Simulation summary

r²SCAN predicts that Pt_Al at the (110) APB in RuAl (Pm-3m, no. 221) (R = 1/2[1-11], after in-plane sliding away from the ideal structure) has a Bader charge of Pt (on the site nearest the fault plane) of -1.11 e, a distance from Pt to its nearest atom (on the site nearest the fault plane) of 2.606 Å, a distance from Pt to its nearest atom (far from the fault) of 2.61 Å and a relaxation volume (far from the fault) of 3.4 Å³.

r²SCAN on r²SCAN+rVV10 geometries gives a surface Pt atom (bonded to 9 Pt, and to C and Mo of the adsorbate; 0.1 Å above the adsorbate-free surface's top heavy atom) beside the adsorbed product of the step Mo(CO)6 → Mo(CO)5* + CO* on clean Pt(111) (coverage = 0.94/nm2) (remark: the program warned about the relaxation's electronic state; the product may have lower forms) a Bader charge of Pt (ground state) of -0.09 e and a Bader charge of Pt (with the core hole, counting its charge) of -0.03 e.